Simulation summary

DFT (PBE) run on ordered AlAs0.75Sb0.25 (space group R3m) finished: elastic constant C13 = 30.76 GPa, elastic constant C33 = 125.3 GPa, elastic constant C44 = 31.80 GPa, Poisson's ratio (Hill average) = 0.254, Vickers hardness (empirical estimate) = 5.458 GPa, longitudinal speed of sound in a polycrystal = 5.402 km/s
DFT (PBE) run on V2LuYO8 (space group I-4m2) finished: elastic constant C13 = 85.11 GPa, elastic constant C33 = 297.4 GPa, elastic constant C44 = 45.18 GPa
DFT (PBE) run on ScInN2 (space group R-3m) finished: elastic constant C13 = 88.10 GPa, elastic constant C33 = 338.9 GPa, elastic constant C44 = 76.52 GPa
DFT (PBEsol) run on Zn5SeTe4 (space group R3m) finished: elastic constant C13 = 31.04 GPa, elastic constant C33 = 97.29 GPa, elastic constant C44 = 21.52 GPa, Poisson's ratio (Hill average) = 0.298, longitudinal speed of sound in a polycrystal = 3.882 km/s, transverse speed of sound in a polycrystal = 2.081 km/s